Calculated properties

Cs2Mn4Se3S [Amm2] by optB86b-vdW (remark: not the ground state) → net magnetic moment 0.5 μB per atom
monoclinic ZrVSe₂Te₂ [P2/m, No. 10], at the lattice parameters of ZrHfSe₂Te₂ by HSE06 → net magnetic moment 0.2 μB per atom
hexagonal Nb₃Co₂In₃ [P6̄2m, No. 189] by v2-sregTM → net magnetic moment 0.3 μB per atom
tetragonal Rh₂NiSb [I4/mmm, No. 139] by HISS → net magnetic moment 0.4 μB per atom
L12 MnNi3 [Pm-3m], -1% uniaxial strain along [110] by LDA → net magnetic moment 1.2 μB per atom [experiment: unstrained Ni0.75Mn0.25 (Pm-3m): saturation moment per atom 1.02 μB (atomically ordered)]
rhombohedral K₂RbErI₆ [R3, No. 146] by r2SCAN0 → net magnetic moment 0.3 μB per atom
CeAgO [P4/nmm] by r2SCAN → net magnetic moment 0.3 μB per atom
hexagonal Pr₂Cu₂GeSn [P6̄m2, No. 187] by PBEsol+SOC → net magnetic moment 0.7 μB per atom
tetragonal Pd₂FeAu [P4/mmm, No. 123] by HSE06 (remark: doubtful: it relaxed to a cell whose proportions differ from the given one's by over 8%) → net magnetic moment 1.0 μB per atom
Eu4O4SeS [C2/m] by PBEsol → net magnetic moment 2.4 μB per atom
trigonal LiOsF₆ [P312, No. 149] by r2SCAN → net magnetic moment 0.4 μB per atom
Heusler FeCo2Ge [Fm-3m], -0.8% uniaxial strain along [111] by AM05+SOC → net magnetic moment 1.4 μB per atom [experiment: unstrained FeCo2Ge (Heusler, Fm-3m): saturation moment per atom 1.48 μB]
monoclinic MoPbO₂ [C2/m, No. 12] by LDA+SOC → net magnetic moment 0.0 μB per atom
NaMoTl2F6 [Fm-3m] by EV93 → net magnetic moment 0.3 μB per atom
Co4MnFe3 [Im-3m] by PBEsol+SOC → net magnetic moment 2.3 μB per atom
NbAgCo3Ni [R3m], -0.75% biaxial strain in the (0001) plane by MS0 → net magnetic moment 0.5 μB per atom
tetragonal Mn₄Al₃Si [P4/mmm, No. 123] by PBEsol+SOC → net magnetic moment 0.8 μB per atom
trigonal ReFeNi [P3m1, No. 156] by HSE06 (remark: not the ground state) → net magnetic moment 1.5 μB per atom
monoclinic Mn₃HgTe₄ [Pm, No. 6] by HSE06 (remark: not the ground state) → net magnetic moment 1.9 μB per atom
tetragonal AgCr₂BiBr₈ [I422, No. 97] by r2SCAN (remark: not the ground state) → net magnetic moment 0.7 μB per atom
rhombohedral Gd₆TeO₁₂ [R3̄, No. 148] by HSEsol → net magnetic moment 2.2 μB per atom
tetragonal BaCoPtP₂ [I4̄m2, No. 119] by r2SCAN+rVV10 → net magnetic moment 0.3 μB per atom
tetragonal Nb₂MoCo [P4/mmm, No. 123], under uniaxial strain of +3.6% in the [001] direction by TASK → net magnetic moment 0.3 μB per atom
cubic TiCo₄Au [F4̄3m, No. 216] by r2SCAN (remark: doubtful) → net magnetic moment 1.0 μB per atom
trigonal Fe₃Al₂Ge [P3̄m1, No. 164], at the lattice parameters of Fe₃Al₂Si by PBEsol → net magnetic moment 0.1 μB per atom
hexagonal Ba₂ZnCuP₂ [P6̄m2, No. 187] by r2SCAN → net magnetic moment 0.1 μB per atom
Pd5Ni [P4/mmm] by r2SCAN → net magnetic moment 0.5 μB per atom
Er3Sb2Te [P-3m1] by PBEsol → net magnetic moment 1.3 μB per atom
trigonal Fe₂Ga₂Ge [P3̄m1, No. 164] by PBEsol (remark: not the ground state) → net magnetic moment 0.5 μB per atom
hexagonal Fe₃Pb [P6₃/mmc, No. 194] by PBEsol+SOC → net magnetic moment 1.9 μB per atom
monoclinic MnSnS₄ [P2/m, No. 10], shear strain of +3% between the [010] and [001] directions by vdW-DF-C09 → net magnetic moment 0.5 μB per atom
orthorhombic RuPtO₄ [Cmmm, No. 65] by r2SCAN+SOC → net magnetic moment 0.2 μB per atom